DFT-r2SCAN gives Ca2BiNbO6 in C2/m (-3% uniaxial strain along [010], other dimensions held) a hole conductivity effective mass (directional harmonic mean) of 0.523 m_e, an energy relative to the unstrained structure of 9.545 meV per atom and a uniaxial stress (tension positive) of -6.993 GPa. rVV10 gives C8H4I2O2 in #15 (remark: doubtful) a hole conductivity effective mass (directional harmonic mean) of 4.218 m_e.